Simulation summary

Within DFT (r2SCAN), Ge1 N1 Ti3 in Cmcm, No. 63 is found to have an elastic constant (C11) of 278 GPa, an elastic constant (C12) of 139 GPa, an elastic constant (C13) of 127 GPa, an elastic constant (C22) of 237 GPa, an elastic constant (C23) of 115 GPa and an elastic constant (C33) of 360 GPa.

Within DFT (r2SCAN), Ge4 La3 Mg4 in Immm, No. 71 is found to have an elastic constant (C44) of 33.7 GPa, an elastic constant (C55) of 43.1 GPa and an elastic constant (C66) of 44.6 GPa.

Ba1 Cu3 O12 Ti4 in Im-3, No. 204 was studied in DFT (r2SCAN), where its elastic constant (C11) equals 404 GPa, its elastic constant (C12) equals 127 GPa and its elastic constant (C44) equals 108 GPa.

Cs1 Hg1 Na1 Se2 in Cmme, No. 67 was studied in r2SCAN+rVV10, where its elastic constant (C11) equals 28.6 GPa, its elastic constant (C12) equals 8.8 GPa, its elastic constant (C13) equals 12.2 GPa, its elastic constant (C22) equals 34.1 GPa, its elastic constant (C23) equals 14.2 GPa and its elastic constant (C33) equals 30.0 GPa.

Within r2SCAN+rVV10, Br2 Cs1 Li1 in P4/nmm, No. 129 is found to have an elastic constant (C11) of 29.3 GPa, an elastic constant (C12) of 24.2 GPa, an elastic constant (C13) of 5.0 GPa, an elastic constant (C33) of 37.8 GPa, an elastic constant (C44) of 3.8 GPa and an elastic constant (C66) of 22.3 GPa.

Within DFT (r2SCAN), Au1 Ir1 La2 in P2_1/m, No. 11 is found to have an elastic constant (C46) of -2.3 GPa.

Within DFT (r2SCAN), B4 C3 Ni4 Y3 in I4/mmm, No. 139 is found to have an elastic constant (C11) of 299 GPa, an elastic constant (C12) of 115 GPa, an elastic constant (C13) of 125 GPa, an elastic constant (C33) of 284 GPa, an elastic constant (C44) of 75.0 GPa and an elastic constant (C66) of 134 GPa.

Gd1 O4 Ru1 in P-1, No. 2 was studied in DFT (r2SCAN), where its elastic constant (C24) equals -11.0 GPa, its elastic constant (C25) equals -1.0 GPa, its elastic constant (C26) equals 0.7 GPa, its elastic constant (C34) equals -1.8 GPa, its elastic constant (C35) equals -3.5 GPa and its elastic constant (C36) equals -11.9 GPa.